low-cristobalite SiO2 (101) facet terminated by single silanols at 4.9/nm², V atom (in Cl2H2O2V; bonded to 2 O and 2 Cl, and to O of the surface) of the adsorbed product of the step O-VOCl2* + H2O → O-VCl2(OH)2* (earlier: VOCl3 binds at O-H and loses Cl as HCl), at a coverage of 0.61/nm² by HSE06 ΔSCF on r²SCAN+rVV10 geometries (remark: not checked against measurements; the product may have lower forms; less sure, as electrons probably drifted into a level that the hole pulls down; less sure for a transition metal in a compound) → V 2p3/2 core-level shift relative to V bonded to O and 3 Cl in gas-phase VOCl3 -0.21 eV